Simulation summary

| Compound | Symmetry | Theory | Result | lab value |
|---|---|---|---|---|
| CuBr-IV | - | a calculation of effective masses (r2SCAN on HSE06+D3's structure, without spin-orbit coupling) | direction-averaged hole mass 1.55 mₑ; electron density-of-states effective mass 0.26 mₑ; minimum directional electron effective mass 0.25 mₑ; m*e along the heaviest axis 0.29 mₑ; CB to CB+1 separation ΔE at the CBM k-point 2.80 eV; hole density-of-states effective mass 2.64 mₑ | CuBr (F-43m): hole mass = 1.4 m_e; CuBr (cubic (Td), F-43m): electron mass = 0.25 m_e (single crystal) |
| InOCl | Pmmn | r2SCAN+rVV10, averaged at 300 K | direction-averaged hole mass 1.70 mₑ | - |
| BaBi2Ta2O9 | I4/mmm | r2SCAN, averaged at 300 K | direction-averaged hole mass 2.79 mₑ | - |
| HfLi2Br6 | C2/m | r2SCAN+rVV10, averaged at 300 K | direction-averaged hole mass 1.64 mₑ | - |
| K2O2 | Cmce | r2SCAN, averaged at 300 K | direction-averaged hole mass 8.22 mₑ | - |
| SnGeSe2 | Pmc21 | r2SCAN+rVV10, averaged at 300 K | direction-averaged hole mass 0.53 mₑ | - |
| TiGeTe4 | Cmc21 | r2SCAN+rVV10, averaged at 300 K | direction-averaged hole mass 0.60 mₑ | - |
| VRbBr3 | P63/mmc | r2SCAN+U+rVV10, averaged at 300 K | direction-averaged hole mass 6.53 mₑ | - |
| ordered Mg0.5Hg0.5O | R-3m | r2SCAN, averaged at 300 K | direction-averaged hole mass 2.12 mₑ | - |
| Sn2HgS5 | P21/m | r2SCAN+rVV10, averaged at 300 K | direction-averaged hole mass 1.04 mₑ | - |
| K2Pb2O3 | I213 | r2SCAN, averaged at 300 K | direction-averaged hole mass 0.34 mₑ | - |
| CuYTe2 | P63mc | a calculation of effective masses (r2SCAN on HSE06+D3's structure, without spin-orbit coupling) | direction-averaged hole mass 0.47 mₑ; electron density-of-states effective mass 1.64 mₑ; minimum directional electron effective mass 0.47 mₑ; m*e along the heaviest axis 0.82 mₑ; CB to CB+1 separation ΔE at the CBM k-point 0.16 eV; hole density-of-states effective mass 0.86 mₑ | - |
| AgCs2SbI6 | I4/m | r2SCAN+rVV10, averaged at 300 K | direction-averaged hole mass 0.35 mₑ | - |
| ReTl3O5 | I4mm | r2SCAN, averaged at 300 K | direction-averaged hole mass 1.37 mₑ | - |
| Bi3O2S3 | I4/mmm | r2SCAN+rVV10, averaged at 300 K | direction-averaged hole mass 1.08 mₑ | - |
| Sr2YTaO6 | I4/m | a calculation of effective masses (r2SCAN on HSE06's structure, without spin-orbit coupling) | direction-averaged hole mass 3.44 mₑ; electron density-of-states effective mass 2.87 mₑ; minimum directional electron effective mass 0.55 mₑ; m*e along the heaviest axis 1.15 mₑ; CB to CB+1 separation ΔE at the CBM k-point 0.00 eV; hole density-of-states effective mass 17.67 mₑ | - |
| Ga2CaAs2 | R-3m | r2SCAN+rVV10, averaged at 300 K | direction-averaged hole mass 0.11 mₑ | - |
| LiYZnPo3 | Cmc21 | r2SCAN+rVV10, averaged at 300 K | direction-averaged hole mass 0.40 mₑ | - |
| Li2La2AsI5 | Cmmm | r2SCAN+rVV10, averaged at 300 K | direction-averaged hole mass 0.37 mₑ | - |
| ordered Mg0.5Cd0.5SnO3 | R3 | a calculation of effective masses (r2SCAN on HSE06's structure, without spin-orbit coupling) | direction-averaged hole mass 3.24 mₑ; electron density-of-states effective mass 0.26 mₑ; minimum directional electron effective mass 0.26 mₑ; m*e along the heaviest axis 0.29 mₑ; CB to CB+1 separation ΔE at the CBM k-point 3.82 eV; hole density-of-states effective mass 6.04 mₑ | - |
| Ta3Pb2RbO10 | Amm2 | r2SCAN, averaged at 300 K | direction-averaged hole mass 0.87 mₑ | - |
| ordered ZrNI0.5Cl0.5 | P2/m | r2SCAN+rVV10, averaged at 300 K | direction-averaged hole mass 1.64 mₑ | - |
| InGa2Se3 | C2/c | r2SCAN+rVV10, averaged at 300 K | direction-averaged hole mass 0.36 mₑ | - |
| BeLiAs | Pnma | a calculation of effective masses (r2SCAN on HSE06+D3's structure, without spin-orbit coupling) | direction-averaged hole mass 0.48 mₑ; electron density-of-states effective mass 2.02 mₑ; minimum directional electron effective mass 0.36 mₑ; m*e along the heaviest axis 0.79 mₑ; CB to CB+1 separation ΔE at the CBM k-point 0.94 eV; hole density-of-states effective mass 1.03 mₑ | - |